Calculated properties

When Ti₃Co₂NiSi₃ (space group P3m1) (lattice fixed to that of Hf₃Co₂NiSi₃) is calculated with DFT (PBEsol), the electronic density of states near the Fermi level (within about 0.2 eV) is 0.513 states/eV per atom.
When MgMnCoPt (space group F-43m) is calculated with LDA (VWN), the electronic density of states near the Fermi level (within about 0.2 eV) is 0.690 states/eV per atom, the average Fermi velocity is 2.264 10⁵ m/s, the spin polarisation near the Fermi level is 6.22 % and the largest atomic spin magnetic moment is 3.204 Bohr magnetons.
When A15 V₃Ir (+3% shear deformation between [110] and [001]) is calculated with optB88-vdW (remark: doubtful), the electronic density of states near the Fermi level (within about 0.2 eV) is 0.761 states/eV per atom.
We ran hybrid DFT (HSE06) on Zn5S2Se2Te (space group P-1) and found that its electronic density of states near the Fermi level (within about 0.2 eV) is 0.075 states/eV per atom.
We ran BLYP on δ-Pd₂Al₃ and found that its electronic density of states near the Fermi level (within about 0.2 eV) is 0.231 states/eV per atom.
We ran BEEF-vdW on La₂Ir₃GaSi₄ (space group P-4m2) (at p = 1.5 GPa) and found that its electronic density of states near the Fermi level (within about 0.2 eV) is 0.643 states/eV per atom.
When Ti₃Al₇ (space group C2/m) (biaxially strained by -2.4% in the (001) plane) is calculated with OFR2, the electronic density of states near the Fermi level (within about 0.2 eV) is 0.462 states/eV per atom.
When In₃Cu₂Co₂Sb₃ (space group P3m1) is calculated with DFT (LDA), the electronic density of states near the Fermi level (within about 0.2 eV) is 0.509 states/eV per atom.